Compound; Symmetry; System; Theory; E_vac − E_VBM [eV]
Ca₃Ge₂Sr (110) surface; Pmc2₁; t_film = 8.5 Å; HSEsol+SOC; 2.58
In2Al3P2As3; C2; (100) surface, 4.5 Å film; r²SCAN; 4.96
LiN₃ (112̄0) surface; R3̄m; t_film = 6.5 Å; GGA-PBEsol; 6.17
BeHgS₂ (112̄0) surface; R3m; t_film = 7.5 Å; r2SCAN+D4; 6.12
Ca₂CdSb₂ (010) surface; Pnma; t_film = 4.6 Å; HISS+SOC; 4.43
AgFPbSe (100) surface; P4/nmm; t_film = 12.3 Å; HSE; 5.25
La₂MgO₆Si (100) surface; I4/m; t_film = 5.4 Å; HSE; 6.55
BaSiZn (112̄0) surface; P6₃/mmc; t_film = 8.6 Å; r²SCAN; 3.00
Ga2AlBAs4; R3m; (11-20) surface, 7.7 Å film; r²SCAN; 5.31
Cs₂F₅MoO (100) surface; I4mm; t_film = 12.9 Å; DFT-LDA; 4.05
Cl₆HfRb₂; -; (101̄1) slab, parent-cubic {111} orientation, with a thickness of about 12 Å; GGA-PBEsol; 6.89
BaF₆Sn (001) surface; Fm3̄m; t_film = 13.6 Å; GGA-PBEsol; 8.73